Computed values

With r²SCAN, we obtain for the (110) surface of ZnO (Immm) (remark: may be polar) a surface energy of 0.85 J/m².

With r²SCAN+rVV10, we obtain for NdRuSi (P4/nmm) (face: (0 0 1)) a Wulff-shape surface energy Σγ_hkl A_hkl/ΣA_hkl of 1.28 J/m², a Wulff area ratio A_{hkl}/A_total for the dominant form of 47 %, a flatness of the equilibrium crystal shape of 2.31, an elongation of the Wulff polyhedron of 1, a Wadell sphericity of the Wulff polyhedron of 0.83 and a formation energy E_f of 5 nm NPs of -0.593 eV atom⁻¹.

Calculations on Mg3InTe4 (Pm-3m) with r²SCAN yield a ρ_calc of 5.28 g/cm3, a decomposition energy (negative if stable) of 99 meV per atom, an energy of cohesion of 2.89 eV atom⁻¹ and a DOS at EF of 0.14 per eV per atom.

With r²SCAN, we obtain for orthorhombic gadolinium nickelate a formation energy of -2.46 eV atom⁻¹.